According to HSE06 hybrid DFT, a (110)-oriented film of Co₂Ir₃W (~8 Å thick, indexed on the ordered crystal's axes) has an electronic DOS in a window of about ±0.2 eV centered on the Fermi energy of 0.467 states/eV per atom, a degree of spin polarisation around EF of -2.60 % and a max. atomic spin moment ms of 2.336 μB.
According to HSE06 hybrid DFT, the (100) surface of Mg2PtPd3 [Cmmm] (6.0 Å film) has an electronic DOS in a window of about ±0.2 eV centered on the Fermi energy of 0.329 states/eV per atom.